We ran r2SCAN+rVV10 on the reaction Ru(EtCp)2 → Ru(EtCp)* + EtCp* (Ru(EtCp)2 = bis(ethylcyclopentadienyl)ruthenium) on bare Cu(100) slab (1.01 nm² cell) (remark: not checked against measurements) and found that its ΔE, separated reactants → adsorbed products, annealed surface is -1.81 eV.
When the reaction N-H* + MoO2Cl2 → N-MoO2Cl* + HCl at a full inhibitor layer of octylphosphonic acid (bound by OctPO3H2 + NH2* → PC8H18O3* + NH3; 4.3 per nm²), less one molecule per cell, on amorphous Si3N4 film surface with NH2 and NH site densities of 4.3 and 4.3 nm⁻², respectively (1.16 nm² cell) is calculated with optB88-vdW//r2SCAN+rVV10 (remark: not checked against measurements; its edge-sharing tetrahedra may be unusually reactive; one patch of a glass that a learned potential made; the reference layer relaxed to a lower form; the slab has a lower form), the reaction energy to the adsorbed products, relative to the separated reactants is 0.26 eV.
We ran RPBE//r2SCAN+rVV10 on the reaction Ru(dmbd)(CO)3 → Ru(dmbd)(CO)2* + CO* (Ru(dmbd)(CO)3 = tricarbonyl(2,3-dimethylbutadiene)ruthenium) on bare WC(0001) with W termination (0.88 nm² cell) (remark: not checked against measurements; other bonds change too) and found that its ΔE, separated reactants → adsorbed products, annealed surface is -2.26 eV.
We ran rev-vdW-DF2//r2SCAN+rVV10 on the reaction MoCl5 → MoCl4* + Cl* (opening one of the surface's Si-Ge bonds) on Si0.5Ge0.5(100), with OH on each dimer's Si and H on its Ge, on alternate sides of the row (1.22 nm² cell) (remark: not checked against measurements; one random arrangement of the alloy) and found that its ΔE, separated reactants → adsorbed products, annealed surface is -1.79 eV.
We ran rev-vdW-DF2//r2SCAN+rVV10 on the reaction Ru(EtCp)2 → Ru(EtCp)* + EtCp* (Ru(EtCp)2 = bis(ethylcyclopentadienyl)ruthenium) on bare cubic-phase TaN(100) with a distortion (1.54 nm² cell) (remark: not checked against measurements; a structure isn't fully relaxed; its electronic state is in doubt; the ideal slab's distortion is peculiar to this cell) and found that its ΔE, separated reactants → adsorbed products, annealed surface is -1.94 eV.
We ran r2SCAN+rVV10 on the reaction MoCl5 → MoCl4* + Cl* at a full inhibitor layer of butanethiol (bound by BuSH → C4H9S* + ½ H2; 5.0 per nm²) on Mo(110), with half a layer of O in threefold hollows (2×1) (1.82 nm² cell) (remark: not checked against measurements; includes a rearrangement of the surface) and found that its reaction energy to the adsorbed products, relative to the separated reactants is -0.86 eV.
When the reaction O-H* + Cu(dmap)2 → O-Cu(dmap)* + Hdmap (Cu(dmap)2 = bis(1-dimethylamino-2-propoxo)copper) on OH-terminated amorphous SiO2 (4.1 OH nm⁻²) (1.45 nm² cell) is calculated with rev-vdW-DF2//r2SCAN+rVV10 (remark: not checked against measurements; one patch of a glass that a learned potential made; the slab has a lower form), the reaction energy to the adsorbed products, relative to the separated reactants is -1.60 eV, the net reaction energy with reactants and products at infinite separation is -0.71 eV and the energy cost of desorbing the volatile by-product is 0.89 eV.
When the reaction O-H* + Ru(dmpd)2 → O-Ru(dmpd)* + Hdmpd (Ru(dmpd)2 = bis(2,4-dimethylpentadienyl)ruthenium) on amorphous Al2O3 with 7.2 OH per nm² (2.22 nm² cell) is calculated with r2SCAN+rVV10 (remark: not checked against measurements; one patch of a glass that a learned potential made; the slab has a lower form), the reaction energy to the adsorbed products, relative to the separated reactants is -0.43 eV, the net reaction energy with reactants and products at infinite separation is 0.39 eV and the energy cost of desorbing the volatile by-product is 0.82 eV.
When the reaction C8H10N* + H2O → PhNMe2 + OH* at a full inhibitor layer of N,N-dimethylaniline (bound by PhNMe2 → C8H10N* + ½ H2; 1.9 per nm²) on bare Ru(0001) slab (1.57 nm² cell) is calculated with RPBE//r2SCAN+rVV10 (remark: r2SCAN+rVV10 missed its lab check on layers' densities and losses), the reaction energy to the adsorbed products, relative to the separated reactants is 0.10 eV, the net reaction energy with reactants and products at infinite separation is -1.16 eV and the energy cost of desorbing the volatile by-product is -1.26 eV.
We ran ωB97M-V//r2SCAN+rVV10 on the reaction O-H* + HfCl4 → O-HfCl3* + HCl at a full inhibitor layer of butanethiol (bound by BuSH + OH* → C4H9S* + H2O; 3.8 per nm²), less one molecule per cell, on hydroxylated monoclinic HfO2(-111), with 2.3 terminal OH and 2.3 bridging OH per nm² (1.31 nm² cell) (remark: not checked against measurements) and found that its reaction energy to the adsorbed products, relative to the separated reactants is -1.44 eV and its net reaction energy with reactants and products at infinite separation is -1.10 eV.
When the reaction O-[C3H9Si]* + MoCl5 → O-MoCl4* + [C3H9Si]Cl at a full inhibitor layer of (dimethylamino)trimethylsilane (bound by SiMe3(NMe2) + H* → SiC3H9* + C2H7N; 2.3 per nm²), less one molecule per cell, on hydroxylated rutile SnO2(110) with terminal and bridging OH at 4.7 and 4.7 per nm² respectively (1.29 nm² cell) is calculated with rev-vdW-DF2//r2SCAN+rVV10 (remark: not checked against measurements; sensitive to the slab's thickness), the reaction energy to the adsorbed products, relative to the separated reactants is -1.20 eV and the net reaction energy with reactants and products at infinite separation is -0.53 eV.
When the reaction Mo(CO)6 → Mo(CO)5* + CO* at a full inhibitor layer of CF3COOH (bound by CF3COOH → C2O2F3* + ½ H2; 5.6 per nm²), less one molecule per cell, on bare TiN(100) slab (1.78 nm² cell) is calculated with rev-vdW-DF2//r2SCAN+rVV10 (remark: not checked against measurements), the reaction energy to the adsorbed products, relative to the separated reactants is 0.71 eV.
We ran rev-vdW-DF2//r2SCAN+rVV10 on the reaction RuCpEt(CO)2 → Ru(C5H5)(CO)2* + Et* (RuCpEt(CO)2 = dicarbonyl(cyclopentadienyl)(ethyl)ruthenium) on w-CoO(0001) with a bridging OH density of 5.7 × 10¹⁴ cm⁻² (Co native oxide model) (1.40 nm² cell) (remark: not checked against measurements; this method nearly closes the oxide's gap) and found that its reaction energy to the adsorbed products, relative to the separated reactants is 0.17 eV.
We ran HSE06-D3(BJ)//r2SCAN+rVV10 on the reaction RuCp2 → Ru(C5H5)* + C5H5* (opening one of the surface's Si-Si bonds; RuCp2 = bis(cyclopentadienyl)ruthenium) on H/Si(110) (1 H on each first-layer Si) (1.25 nm² cell) (remark: not checked against measurements; the product isn't quite the equation's) and found that its reaction energy to the adsorbed products, relative to the separated reactants is 0.72 eV.
We ran r2SCAN+rVV10 on the reaction O-H* + MoCl5 → O-MoCl4* + HCl at a full inhibitor layer of bis(dimethylamino)dimethylsilane (bound by SiMe2(NMe2)2 + H* → SiC4H12N* + C2H7N; 2.0 per nm²), less one molecule per cell, on amorphous MoO3 with 4.1 OH per nm² (a model of molybdenum's native oxide) (1.46 nm² cell) (remark: not checked against measurements; one patch of a glass that a learned potential made; the reference layer relaxed to a lower form) and found that its reaction energy to the adsorbed products, relative to the separated reactants is -1.10 eV and its net reaction energy with reactants and products at infinite separation is -0.81 eV.
When the reaction Mo(NMe2)3* + H2 → MoH(NMe2)2* + HNMe2 on Cu2O(100) with 5.6 bridging OH per nm² (a model of copper's native oxide), carrying the product of O-H* + Mo(NMe2)4 → O-Mo(NMe2)3* + HNMe2 (1.43 nm² cell) is calculated with HSE06-D3(BJ)//r2SCAN+rVV10 (remark: not checked against measurements), the reaction energy to the adsorbed products, relative to the separated reactants is -0.07 eV.
We ran rev-vdW-DF2//r2SCAN+rVV10 on the reaction HfCp(NMe2)3 → Hf(C5H5)(NMe2)2* + NMe2* (with further changes of bonds; HfCp(NMe2)3 = (cyclopentadienyl)tris(dimethylamido)hafnium) on adsorbate-free (010) face of NiSi (Miller indices referred to the Pnma cell with b shortest) (1.13 nm² cell) (remark: not checked against measurements; other bonds change too; the slab has a lower form) and found that its reaction energy to the adsorbed products, relative to the separated reactants is -1.78 eV.
When the reaction Hf(NMe2)4 → C8H23HfN4* + H* (by C-H scission; Hf(NMe2)4 = tetrakis(dimethylamido)hafnium) at a full inhibitor layer of butanal (bound by butanal → C4H7O* + ½ H2; 5.4 per nm²), less one molecule per cell, on bare Pt(111) slab (1.67 nm² cell) is calculated with optB88-vdW//r2SCAN+rVV10 (remark: not checked against measurements; a product has no bond to the surface, and might desorb; the reference layer relaxed to a lower form), the reaction energy to the adsorbed products, relative to the separated reactants is -0.47 eV.
When the reaction [C4H9S]* + Si2Cl6 → Cl* + [C4H9S]Si(SiCl3)Cl2 at a full inhibitor layer of butanethiol (bound by BuSH → C4H9S* + ½ H2; 6.1 per nm²), less one molecule per cell, on bare W(110) slab (1.48 nm² cell) is calculated with r2SCAN+rVV10 (remark: not checked against measurements; the reference layer relaxed to a lower form), the net reaction energy with reactants and products at infinite separation is 0.87 eV.
We ran r2SCAN+rVV10 on the reaction Ge-H* + MoOCl4 → Ge-Cl* + MoHOCl3 on Ge(100)-(2×1), with one H on each dimer atom (1.28 nm² cell) (remark: not checked against measurements) and found that its reaction energy to the adsorbed products, relative to the separated reactants is -0.48 eV, its net reaction energy with reactants and products at infinite separation is -0.07 eV and its energy cost of desorbing the volatile by-product is 0.41 eV.
We ran rev-vdW-DF2//r2SCAN+rVV10 on the reaction MoO2Cl2 → MoO2Cl2* (between the inhibitors) at a full inhibitor layer of butanal (bound by butanal → C4H7O* + ½ H2; 6.1 per nm²), less one molecule per cell, on bare Co(0001) slab (1.47 nm² cell) (remark: not checked against measurements; the inhibitors move aside, over an unknown barrier; the reference layer relaxed to a lower form) and found that its reaction energy to the adsorbed products, relative to the separated reactants is -1.30 eV.
When the reaction Hf(NEtMe)4 → Hf(NEtMe)3* + NEtMe* (Hf(NEtMe)4 = tetrakis(ethylmethylamido)hafnium) on bare TiC(100) slab (1.21 nm² cell) is calculated with optB88-vdW//r2SCAN+rVV10 (remark: not checked against measurements), the reaction energy to the adsorbed products, relative to the separated reactants is -2.17 eV.
When the reaction Zr(NMe2)4 → Zr(NMe2)3* + NMe2* (Zr(NMe2)4 = tetrakis(dimethylamido)zirconium) at a full inhibitor layer of aniline (bound by aniline + OH* → C6H6N* + H2O; 2.3 per nm²), less one molecule per cell, on hydroxylated m-ZrO2(-111) with 4.5 bridging OH/nm² (1.33 nm² cell) is calculated with optB88-vdW//r2SCAN+rVV10 (remark: not checked against measurements; other bonds change too), the reaction energy to the adsorbed products, relative to the separated reactants is -2.70 eV.